Computed values

compound & case & method & remark & ν̃_harm [cm⁻¹] & ω_harm (D in place of H) [cm⁻¹] \\
\hline
SiO₂ (amorphous, surface OH: 4.1 nm⁻²) & band of the bend of OH bonded to Si (the highest in wavenumber of 3 such; one mode per cell) at the reacting site before the step O-H* + SiMe3(NEt2) → O-SiMe2(NEt2)* + CH4, cell area 1.5 nm² & r2SCAN+rVV10 & such values missed their lab check in r2SCAN+rVV10; one small patch, and a learned potential made the glass & 1142 & 856 \\